{"compound": "BiAg2SbO2S2", "space_group": "No. 74", "method": "OFR2", "remark": "doubtful: it includes the strain energy of another functional's geometry", "energy of mixing from AgBiOS and AgSbOS in the P4/nmm structure [meV/atom]": -12.78}
{"compound": "BiAg4Sb3O4S4", "space_group": "No. 107", "method": "OFR2", "remark": "doubtful: it includes the strain energy of another functional's geometry", "energy of mixing from AgBiOS and AgSbOS in the P4/nmm structure [meV/atom]": -6.778}